DFT results

Task: estimate the HSEsol result for orthorhombic Cd2Zn4(NH2)3F9 [Pmn21, orthorhombic].
Answer: volume per atom 12.1 Å^3/atom